| compound | case | method | remark | doping-induced conduction band edge shift (aligned at the host cores) [eV] | fraction of spectral weight preserved at the conduction band edge [%] | boron character of the conduction band edge [%] |
|---|---|---|---|---|---|---|
| rhombohedral InGaZnO<sub>4</sub> (R3m) with B substituting for 25% of the Zn (3.1×10²¹ dopants per cm³) | crystalline, Ga and Zn in distinct layers, ordered neutral dopants, lattice constants fixed at pristine r2SCAN values, dopant site symmetry m, SOC neglected | r²SCAN | not checked against measurements; the host is distorted throughout the cell; another form is close in energy, and other methods may prefer it | -0.117 | 93 | 1.0 |